Calculated properties

Crystal & Space group & Case & Theory & Result \\
\hline
Al2NP & #160 & - & MACE-MPA-0 (machine-learned potential) & cell volume per atom 15.2 Å³/atom \\
Hf3P2S3 & #189 & - & revPBE & cell volume per atom 19.9 Å³/atom \\
cubic perovskite cesium calcium fluoride & #221 & O_{i}^0 defect, 35-site supercell, all Δμ = 0 relative to the elemental phases & MACE-MPA-0 (machine-learned potential) & defect formation enthalpy ΔHf 2.70 eV \\
Pt2TaS4Se2 & #164 & - & PBE+D3(BJ) & N(E) within ~0.4 eV of EF 0.288 states/eV per atom \\